Computed values

t-Hf0.5Zr0.5O2 (100) slab in vacuum (P42/nmc, 8 cation layers), 3.6 × 3.6 × 5.2 Å cell setting, Hf/Zr ordered in alternate layers, 1 O removed per 37 Å² of each surface and 2 Cl added per atom removed by r2SCAN+rVV10 (remark: not checked against measurements) => surface stress along the 5.18 Å cell edge (tensile positive) -0.53 N/m, in-plane surface stress normal to the 5.18 Å lattice vector (positive = tensile) 1.20 N/m, unsigned shear surface stress along the cell's 5.18 Å side 0.17 N/m